First-principles data

Task: estimate the r2SCAN meta-GGA result for a (0 0 1)-oriented Ac1 N1 Rh1 surface (space group P4_2/mmc).
Answer: work function 2.12 eV

Q: What does r2SCAN meta-GGA give for a (0 0 1)-oriented Al3 Ir4 Pt2 Zr1 surface (space group P4/mmm)?
A: The work function is 4.91 eV.

Q: What does r2SCAN meta-GGA give for a (2 1 0)-oriented rock-salt vanadium monohydride surface?
A: The work function is 3.71 eV.

Task: estimate the r²SCAN+rVV10 result for a (1 1 0)-oriented Ba1 Ge1 Pt1 surface (space group P2_13).
Answer: work function 2.32 eV

Task: estimate the r2SCAN meta-GGA result for the (211) surface of B2 RuGa (space group Pm-3m).
Answer: work function 4.61 eV

Q: What does r2SCAN meta-GGA give for the (001) surface of AcRuSi (space group P4/nmm)?
A: The work function is 2.32 eV.

Q: What does GGA-PBE give for a (2 1 1)-oriented Ir1 La1 surface (space group Pm-3m)?
A: The work function is 2.80 eV.

Q: What does r2SCAN meta-GGA give for a (1 1 2)-oriented Ge1 Ni1 Pt1 surface (space group P4/nmm) (spin-unpolarized)?
A: The work function is 4.78 eV.

Q: What does r2SCAN meta-GGA give for a (0 1 3)-oriented Al1 Ru2 Y2 surface (space group Immm)?
A: The work function is 3.62 eV.

Task: estimate the r²SCAN+rVV10 result for a (0001)-oriented Li4 Lu5 Po6 Te4 surface (space group P-3m1).
Answer: work function 6.22 eV

Q: What does r²SCAN+rVV10 give for a (0 1 0)-oriented marcasite-type nickel diantimonide surface (spin-unpolarized)?
A: The work function is 4.70 eV.

Task: estimate the r2SCAN meta-GGA result for a (1 1 1)-oriented B2 YAg surface.
Answer: work function 3.00 eV